Computed values

tetragonal Pd4Te(110) (P-42_1c, No. 114), 7.6 Å film by DFT-HSE06 (remark: doubtful: it includes the strain energy of another functional's geometry) => surface energy γ 1.2 J/m2
L12 Rh3Sc(111), 4.5 Å film by optB88-vdW (remark: doubtful: it includes the strain energy of another functional's geometry) => surface energy γ 2.1 J/m2
tetragonal Ni4Pd3Pt(100) (I4/mmm, No. 139), 3.8 Å film by optB86b-vdW+SOC (remark: doubtful: it includes the strain energy of another functional's geometry) => surface energy γ 2.2 J/m2
tetragonal Th2NSbO(100) (I-4m2, No. 119), 10.0 Å film by MACE-MPA-0 (machine-learned potential) => surface energy γ 1.1 J/m2
rhombohedral In3La4(11-20) (R-3, No. 148), 14.6 Å film by r2SCAN+SOC (remark: doubtful: it includes the strain energy of another functional's geometry) => surface energy γ 0.8 J/m2
tetragonal MnK2I5(100) (I4mm, No. 107), 8.3 Å film by SevenNet-l3i5 (machine-learned potential) => surface energy γ 0.0 J/m2
La3Pd2Ag (R-3c), (11-20) surface, 7.7 Å film by vdW-DF2 (remark: doubtful: it includes the strain energy of another functional's geometry) => surface energy γ 0.7 J/m2
PtCu4Ga (P-3m1), (11-20) surface, 6.2 Å film by DFT-r2SCAN => surface energy γ 1.4 J/m2